Computed values

a-GaZnO (Ga:Zn = 1:5), O atom (bonded to 4 Zn; 2.93 Å from the defect) at interstitial H (charge -1; as a hydroxyl; nearest metals Zn at 2.4 Å, Zn at 2.5 Å, Zn at 2.5 Å, Zn at 2.8 Å and Zn at 3.1 Å) / LAK on r²SCAN geometries (remark: such values missed their lab check; a learned potential made the glass; it may ionize in a larger cell; metals trap two of the electrons, and in HSE06 such forms are almost never as stable as charge +1) / ¹⁷O quadrupole coupling constant (C_Q) 2.14 MHz
(110) face of InAs with no preadsorbed species, etch step PF3(g) → F (on 1 In) + PF2 (on 1 As) (PF3 breaking its P-F bond), A$_{cell}$ = 1.57 nm² / r²SCAN+rVV10 (remark: not checked against measurements; the saddle may be that of another motion) / activation energy E$_{a}$ with respect to the adsorbed reactant state 0.68 eV / TS energy relative to isolated reactants 0.24 eV / activation energy of the reverse reaction 0.20 eV / overall energy barrier (largest rise from any state to a later one) 0.68 eV
the gas-phase dissociative ionization e⁻ + SbH2(OSiMe3) → SbH(OSiMe3) + H⁺ + 2 e⁻ / B2GP-PLYP-D3(BJ)//ωB97X-D3(BJ) (remark: not checked against measurements) / 0 K thermochemical limit for the reaction 16.20 eV
a-GaZnO (Ga:Zn = 5:1), O atom (bonded to 2 Ga and 1 Zn; 3.08 Å from the defect) at interstitial H (charge -1; as H on metal; nearest metals Ga at 1.5 Å, Ga at 2.4 Å, Ga at 2.6 Å, Ga at 3.0 Å and Ga at 3.1 Å) / r2SCAN meta-GGA (remark: not checked against measurements; a learned potential made the glass; usually not the lowest form at this charge; without the cell's charged background, about 0.2 eV higher per unit of positive charge; with the core hole its sign may differ) / initial-state O 1s core-level binding energy shift relative to the O average in the defect-free film -0.01 eV / initial-state O 1s core-level binding energy shift relative to the same atom in the defect-free structure -0.11 eV
monoclinic gallium oxide, complex of Zr at the Ga position and Be at the Ga position, charge state +1, total spin 1/2, Ga sites with CN = 4 (avg. Ga–O 1.84 Å) and CN = 6 (avg. 2.00 Å), point group ≈ C1 / HSE06 hybrid DFT / summed spin population Σρ(Be) -0.01 electrons / summed spin population Σρ(Ga) -0.01 electrons / summed spin population Σρ(O) 1.02 electrons / summed spin population Σρ(Zr) 0.00 electrons
splitting of Hf(HCl)(NH$_{2}$)Cl* into Hf(NH$_{2}$)Cl* + HCl* on the mixed hafnium/nitrogen-terminated HfN(100) surface / rev-vdW-DF2 (remark: freeing the products takes more than this barrier; a reactant or product has no intact minimum; further bonds break past the saddle) / stretched Hf-Cl bond length in the TS geometry (bond breaking) 3.77 angstrom / abs(ν$_{imag}$) at the TS, rigid slab 27 cm-1 / net Bader charge of the adsorbate at the transition state -0.31 e / zero-point vibrational energy correction to the forward reaction barrier -0.01 eV
a-InGaZnO$_{4}$ terminated by OH at an areal density of 6.9 nm⁻², band of the symmetric C-H stretch of CH2 bonded to C and Zn (one mode per cell) at the reacting site after the step O-H* + ZnEt2 → O-ZnEt* + C2H6, 1.2 nm² per periodic cell / DFT (PBEsol) (remark: not checked against measurements; one small patch, and a learned potential made the glass; the product may have lower forms; rough, from few k-points) / infrared band strength per cell, summed over the two in-plane axes 6.3 km/mol
(101)-oriented alpha-cristobalite SiO$_{2}$ with a silanol number of 4.9 OH/nm2 (all single silanols), reaction O-H* + SiMe2(OMe)2 → O-SiMe2(OMe)* + MeOH (first ligand exchange), A$_{cell}$ = 1.63 nm² / RPBE//r²SCAN+rVV10 (remark: r2SCAN+rVV10 missed its lab check on barriers; a higher saddle may lie on the way) / reaction barrier with respect to the adsorbed initial state 1.69 eV / TS energy relative to isolated reactants 1.58 eV / reverse energy barrier from the product state before desorption 1.87 eV